First-principles data

Task: estimate the optB88-vdW//rev-vdW-DF2 result for SiH2Br2* → SiH2Br* + Br* on W(110) (remark: not checked against measurements).
Answer: reaction energy (each species adsorbed separately) -0.98 eV

Task: estimate the r2SCAN+rVV10//rev-vdW-DF2 result for CHC_ads → C2_ads + H_ads on silicon-terminated CoSi2(111) (remark: not checked against measurements).
Answer: reaction energy (each species adsorbed separately) 0.44 eV